With DFT-PBEsol, we obtain for a (1 1 0) slab of InPdMg$_{3}$ (C2/m, #12) (8.3 Å thick) an E$_{vac}$ − E$_{F}$ of 3.71 eV.
With rev-vdW-DF2, we obtain for a neutral interstitial Li atom in ordered PtS$_{0.8}$Se$_{1.2}$ (P3m1, #156) (60-atom supercell) a calculated energy separation between the highest filled and lowest empty states of 0.000 eV.
Calculations on ZnSc$_{2}$O$_{4}$ (R3m, #160) with DFT-r2SCAN yield a lattice parameter a of 6.233 angstrom and a c-axis lattice parameter of 14.79 angstrom.
Calculations on AgTbTe$_{2}$ (P-42$_{1}$m, #113) with DFT-PBEsol (remark: not the ground state) yield a formation enthalpy of -0.88 eV/atom.
With DFT-HSE06, we obtain for a (1 1 0) slab of Nb$_{5}$S$_{2}$ (I4/mmm, #139) (4.7 Å thick) an E$_{vac}$ − E$_{F}$ of 3.94 eV.
Calculations on substitutional S on the N site (site 1 of 2) in GaSc$_{4}$N$_{3}$ (P6$_{3}$/mmc, #194) (S doping level: 16.7%) with DFT-HSE06 yield a N(E) within ~0.4 eV of E$_{F}$ of 0.242 states/eV per atom.
Calculations on double perovskite PtCoLa$_{2}$O$_{6}$ with HISS yield an electron band mass of 1.47 m0.
With PET-MAD-S 1.6 (machine-learned potential), we obtain for substitutional Y on the Hf site in CrHfSi (Pnma, #62) (1 of 8 replaced) a substitution energy of 1.20 eV.
Calculations on a (1 1 0) slab of In$_{2}$Y$_{3}$La (Pmc2$_{1}$, #26) (14.0 Å thick) with DFT-r2SCAN yield an E$_{vac}$ − E$_{F}$ of 3.50 eV.
Calculations on the (010) surface of LiNd2O3H (Immm) (3.6 Å film) with DFT-r2SCAN yield a maximum site-projected spin moment of 2.879 Bohr magnetons.
Calculations on the (101) surface of VMo2B2 (P4/mbm) (8.2 Å film) with DFT (LDA) yield a N(E) within ~0.2 eV of E$_{F}$ of 0.557 states/eV per atom.
With DFT-PBEsol, we obtain for a neutral Mg vacancy defect in ordered Mg$_{0.25}$Hg$_{0.25}$Zn$_{0.5}$Te (P3m1, #156) (32 atoms per supercell, pure elements as reference) a formation enthalpy of 3.10 eV.